Computed values

| Formula | Symmetry | Method | Result |
|---|---|---|---|
| Ca3Ga2 | Immm | DFT (r2SCAN) | elastic constant (C44) 14.5 GPa; elastic constant (C55) 38.1 GPa; elastic constant (C66) 23.8 GPa |
| MnHoB$_4$ | Pbam | DFT (r2SCAN) | elastic constant (C44) 192 GPa; elastic constant (C55) 196 GPa; elastic constant (C66) 234 GPa |
| RbGaSi₃O₈ | P1̄, triclinic | DFT (r2SCAN) | elastic constant (C44) 30.9 GPa; elastic constant (C55) 15.3 GPa; elastic constant (C66) 22.5 GPa; elastic constant (C14) 1.4 GPa; elastic constant (C15) 1.5 GPa; elastic constant (C16) -7.2 GPa |
| MgZn2Al6 | C2/m | DFT (r2SCAN) | elastic constant (C44) 39.5 GPa; elastic constant (C55) 33.8 GPa; elastic constant (C66) 32.4 GPa; elastic constant (C15) 0.9 GPa; elastic constant (C25) 0.1 GPa; elastic constant (C35) 0.5 GPa |